DFT results

(0 1 0)-oriented Lu12Zr11PO41N surface (Cm) by r2SCAN meta-GGA => specific surface energy 1.33 J/m2
(1 1 2)-oriented PdAu6Cd surface (I4/mmm) by r2SCAN meta-GGA => specific surface energy 1.02 J/m2